DFT results

- ordered Hg₀.₅Zn₀.₅ (R3̄m, #166): PBE mean distance to the closest neighbouring atom 2.862 Å
- ZrGeSi₂O₈ (C2, #5), -4.5% (100) biaxial strain, out-of-plane dimension fixed: GLLB-SC hole effective mass m_h* harmonically averaged over directions 3.906 m_0
- Cu₉InSnSb (P4mm, #99), keeping the Ag₉InSnSb lattice: PBE+D3(BJ) theoretical band gap 0.00 eV
- CuAl3 (C2/m), +1.2% uniaxial strain along [100]: PBEsol longest Cu bond length in the first coordination shell 2.831 Å, mean lateral strain ε_lat -0.475 %
- ordered Hf₀.₅Ti₀.₅Si₂ (Amm2, #38), -1.5% strain applied along the [001] axis: PET-MAD-S 1.6 (machine-learned potential) E_strained − E_unstrained 1.858 meV per atom, stress along the uniaxial loading direction (positive for tension) -2.678 GPa
- Cd6Sb3As (R-3m): MACE-MPA-0 (machine-learned potential) Voigt–Reuss–Hill shear modulus 5.33 GPa, Young's modulus E in the Hill approximation 15.20 GPa, C11 38.39 GPa, C12 29.79 GPa, C13 30.86 GPa, C33 49.58 GPa
- InGa₂P₃ (Imm2, #44): LDA ΔH_f -0.34 eV atom⁻¹
- ordered Hf₀.₂₅Zr₀.₂₅Ti₀.₅N (Cmmm, #65): PW91 volume 10.9 A^3/atom
- Cd2TeSe (Cm): HSE06@PBE theoretical band gap 1.17 eV
- ordered W₀.₇₅Mo₀.₂₅O₃ (Pmm2, #25), +2.25% biaxial strain parallel to (001): PBE longest W bond length in the first coordination shell 1.946 Å, strain perpendicular to the (001) plane -1.993 %
- Sr6Cr5O15 (C2): r2SCAN magnetization M 0.46 Bohr magnetons per atom
- Mg3CdF8 (Cmmm), +4.5% uniaxial strain along [100], other dimensions held: vdW-DF (remark: doubtful) hole effective mass m_h* harmonically averaged over directions 1.691 m_0
- β-tetrabromosilane, +0.75% strain applied along the [001] axis: rev-vdW-DF2 hole effective mass m_h* harmonically averaged over directions 2.501 m_0, E_strained − E_unstrained -0.020 meV per atom, stress along the uniaxial loading direction (positive for tension) 0.083 GPa
- NaBiGe₂P₄ (I4̄, #82): PBE volume 24.1 A^3/atom
- Ge3As4 (P63): PBE (remark: doubtful: it includes the strain energy of another functional's geometry) ΔE relative to P63/m -25.78 meV per atom
- NdCd (Pm3̄m, #221), +1% biaxial strain parallel to (110): PBEsol magnetization M 1.90 Bohr magnetons per atom
- HfMo₅N₆ (P6̄m2, #187): PET-MAD-S 1.6 (machine-learned potential) (remark: without LO-TO splitting) highest-frequency Γ mode without LO–TO splitting 654 cm⁻¹
- CdMnCl₄, nanosheet, uniaxial strain ε_yy = -1%, y in-plane and ⊥ shortest lattice vector: HSE06 theoretical band gap 4.72 eV
- HfS₂ (hafnium disulphide) (P6₃mc, #186): HSE06 theoretical lowest direct bandgap 2.772 eV
- CuBiF4 (R-3m), at 2.5 GPa: PBE conduction-band effective mass 0.96 m_0
- tetragonal TlS (I4/mcm): LDA (remark: doubtful) Voigt–Reuss–Hill shear modulus 15.58 GPa, Young's modulus E in the Hill approximation 41.02 GPa, C11 57.95 GPa, C12 20.97 GPa, C13 23.26 GPa, C33 91.95 GPa
- CaMgMn₂Bi₄ (Pmm2, #25): MACE-MPA-0 (machine-learned potential) ΔH_f -0.07 eV atom⁻¹
- TiCoGa₅ (P4/mmm, #123), under 12 GPa pressure: PBEsol near-Fermi-level density of states (DOS, window half-width ≈ 0.2 eV) 0.373 states/eV per atom
- MgGdFe₄ (F4̄3m, #216): PET-OMat-S (machine-learned potential) (remark: not the ground state) ΔH_f 0.03 eV atom⁻¹